First-principles data

r²SCAN gives Mg2Au4InSn in R-3m a density of states at the Fermi level of 0.27 per eV per atom.
r2SCAN+rVV10 predicts that Ni₅AsSe₂ in I4/mmm, tetragonal has a density of states at the Fermi level of 0.71 per eV per atom.
r²SCAN predicts that Pt₅ZnAl₂ in Cmmm, orthorhombic has a density of states at the Fermi level of 0.14 per eV per atom.
r²SCAN predicts that Au₅Al₂ in C2/c, monoclinic has a density of states at the Fermi level of 0.25 per eV per atom.
r²SCAN gives Sr₂PtGaN in P2₁/m, monoclinic a density of states at the Fermi level of 0.31 per eV per atom.
r²SCAN gives RuRh₂PtGa₄ in R3̄m, rhombohedral a density of states at the Fermi level of 0.38 per eV per atom.
r²SCAN predicts that Mo₂Rh₄Pt₃ in C2/m, monoclinic has a density of states at the Fermi level of 1.01 per eV per atom.
r²SCAN gives Ni5SbP in P4/mmm a density of states at the Fermi level of 0.73 per eV per atom.
r²SCAN predicts that Rh₇Zn₅B₃ in Pmma, orthorhombic has a density of states at the Fermi level of 0.29 per eV per atom.
r²SCAN predicts that CsCl-type MnHg in Pm-3m has a density of states at the Fermi level of 0.46 per eV per atom.
r²SCAN gives HfTiMnRh in P4mm, tetragonal a density of states at the Fermi level of 0.19 per eV per atom.
r²SCAN gives La2Cu2Al in C2/c a density of states at the Fermi level of 0.67 per eV per atom.
r²SCAN predicts that Cu₂SnS₃ in Fdd2, orthorhombic has a density of states at the Fermi level of 0.009 per eV per atom.
r²SCAN predicts that Ho₅Ga₃ in P4/ncc, tetragonal has a density of states at the Fermi level of 0.61 per eV per atom.
r2SCAN+rVV10 predicts that Sn₄As₃Se in Cmmm, orthorhombic has a density of states at the Fermi level of 0.36 per eV per atom.
r²SCAN gives Y₅PdCu₄ in P4/mmm, tetragonal a density of states at the Fermi level of 0.61 per eV per atom.
r²SCAN gives Pd₅Cu₂Au in Immm, orthorhombic a density of states at the Fermi level of 0.89 per eV per atom.
r²SCAN predicts that CaCd4 in Immm has a density of states at the Fermi level of 0.36 per eV per atom.
r²SCAN predicts that Y₃Zr₂TaN₆ in C2/m, monoclinic has a density of states at the Fermi level of 0.27 per eV per atom.
r²SCAN predicts that Rh₃PdB₂ in C2/m, monoclinic has a density of states at the Fermi level of 0.60 per eV per atom.
r²SCAN predicts that La₂MgCo₅B₂ in P4/mbm, tetragonal has a density of states at the Fermi level of 0.29 per eV per atom.
r²SCAN gives LaMgCuGa in F4̄3m, cubic a density of states at the Fermi level of 0.41 per eV per atom.
r²SCAN predicts that Eu2Mn5Al12 in R-3m has a density of states at the Fermi level of 0.46 per eV per atom.
r²SCAN gives RuRhZnGe in F-43m a density of states at the Fermi level of 0.28 per eV per atom.
r²SCAN gives Mg₅Ti in Pmma, orthorhombic a density of states at the Fermi level of 0.36 per eV per atom.
r2SCAN+U predicts that CsTi₃F₉ in C2/m, monoclinic has a density of states at the Fermi level of 0.23 per eV per atom.
r²SCAN gives MgCo₂P in Pnma, orthorhombic a density of states at the Fermi level of 0.34 per eV per atom.
r²SCAN predicts that TiNb₃Mn₄ in P4/mmm, tetragonal has a density of states at the Fermi level of 0.47 per eV per atom.
r²SCAN gives La3Mg3Zn8 in Immm a density of states at the Fermi level of 0.62 per eV per atom.
r²SCAN predicts that LaAgZn in Pnma, orthorhombic has a density of states at the Fermi level of 0.59 per eV per atom.
r²SCAN gives CrCoRuGa in F4̄3m, cubic a density of states at the Fermi level of 0.076 per eV per atom.
r²SCAN gives L21 Co₂TaAl a density of states at the Fermi level of 0.19 per eV per atom.